* glassy Ga₂O₃, Ga atom (bonded to 4 O at 1.85 to 1.87 Å), quenched, defect-free, sample ID 4: r2SCAN with semicore states (remark: such values missed their lab check; a learned potential made the glass) quadrupole coupling C_Q of ⁷¹Ga -20.9 MHz